Computed values

At the DFT (r2SCAN) level, Al1 As2 Sc1 (P3m1) shows an E_form of -0.8 eV per atom. According to LAK, Co1 Ni4 Si10 (I4/m) (-2% (001) biaxial strain) has a density of states within about 0.4 eV of the Fermi energy of 0.171 states/eV per atom. At the PET-OMat-S (machine-learned potential) level, Cu12 Sb1 Sn3 (Pmm2) shows a lowest zone-centre optic mode frequency (negative when imaginary) of 69.38 cm-1. According to DFT-PBEsol, Ca2 Hg1 Sb1 (Fm-3m) (remark: without LO-TO splitting) has a highest optical phonon frequency at Γ of 165 cm-1. At the MACE-MPA-0 (machine-learned potential) level, PbTiTe3 (Amm2) (remark: doubtful: it relaxed to a cell whose proportions differ from the given one's by over 8%) shows an E_form of -0.4 eV per atom. According to DFT-PBE, La1 Ni2 P2 (I4/mmm) (with the lattice vectors of LaNi2Ge2) has a density of states within about 0.2 eV of the Fermi energy of 0.562 states/eV per atom, a Drude plasma energy ħω_p averaged over directions of 4.237 eV, an intraband plasma frequency ωp (E ∥ ab) of 3.982 eV, a c-axis Drude plasma frequency of 4.706 eV, an orientationally averaged ρλ figure of merit of 13.41 10⁻¹⁶ Ω m² and a product of resistivity and electron mean free path in the ab plane of 14.35 10⁻¹⁶ Ω m². At the PET-MAD-S 1.6 (machine-learned potential) level, C1 Si1 (R-3m) shows an elastic constant C44 of 97.69 GPa. As measured, unstrained Fe (Im-3m) has an ordered moment of 2.18 μB (for Fe, spin moment, 3d plus 4s, neutron diffraction). At the DFT (LDA) level, bcc Fe (Im-3m) (+2% biaxial strain in the (001) plane) shows a density of states within about 0.2 eV of the Fermi energy of 0.981 states/eV per atom, a mean magnitude of the group velocity on the Fermi surface of 4.088 10⁵ m/s, a spin polarization near EF of 42.56 %, a max. atomic spin moment ms of 2.091 Bohr magnetons, an elastic strain energy of 8.863 meV per atom and a mean in-plane stress σ∥ (positive = tensile) of 6.724 GPa. At the LAK level, Bi1 Ga2 In1 O6 (P-3m1) shows a CBM effective mass of 0.28 mₑ. According to DFT (r2SCAN), C4 Nb1 Ta2 Ti1 (P2/m) (+1.5% (001) biaxial strain) has a lattice parameter a of 5.516 Å, a cell parameter along the b axis of 3.189 Å, a length of lattice vector c of 5.404 Å, a ρ of 10.23 g/cm³, a mean nearest-neighbour distance of 2.230 Å and a d_min(Ta–first shell) of 2.225 Å. According to SevenNet-0 (machine-learned potential), Ge2 Si1 Sn1 (Pm) (+0.75% (100) biaxial strain) has a V/N of 26 Å³ per atom. Experiment gives Ba2MnGe2O7 (P-421m) a = 8.52, c = 5.53 Å (tetragonal, ceramic). At the PBE+U level, åkermanite-type Ba2MnGe2O7 shows a lattice parameter a of 8.603 Å and a length of lattice vector c of 5.593 Å.